First-principles data

| crystal | space group | functional | K0 [GPa] | experimental value |
|---|---|---|---|---|
| monoclinic CuAlS2 | C2 | PET-OMAD-S (machine-learned potential) | 31 | CuAlS2 (chalcopyrite, I-42d): bulk modulus 99 GPa |
| cubic Ca3MgSe4 | Pm-3m | PET-OMAD-S (machine-learned potential) | 54 | - |
| orthorhombic Hf2PdSi2 | Immm | PET-OMat-S (machine-learned potential) | 153 | - |
| LaNbGe | P4/nmm | DFT (PBEsol) | 77 | - |
| trigonal Ti2SSe2Te | P3m1 | rVV10 | 36 | - |
| monoclinic TaNb | P21/m | HSEsol | 200 | - |
| hexagonal Ti4ZnInC2 | P-6m2 | PET-OMAD-S (machine-learned potential) | 126 | - |
| hexagonal Ti2PtLiIn2 | P-6m2 | HSE06 hybrid DFT | 117 | - |
| orthorhombic Mo3Cr | Immm | DFT (PBEsol) | 275 | - |
| monoclinic La4Te3SeS2 | Pm | rVV10 | 28 | - |
| tetragonal RbBe4As3 | P4/mmm | GAM | 44 | - |
| cubic Ag4Cu4Bi3Sb | P-43m | MACE-MPA-0 (machine-learned potential) | 61 | - |
| TiTaCN | P31m | PET-OMat-S (machine-learned potential) | 226 | - |
| orthorhombic Ta3Au | Cmmm | r2SCAN meta-GGA | 204 | - |
| Zr6Al3CN2 | C2/m | HSE06 hybrid DFT | 143 | - |
| tetragonal Y3Zn | P4/mmm | DFT (PBEsol) | 49 | - |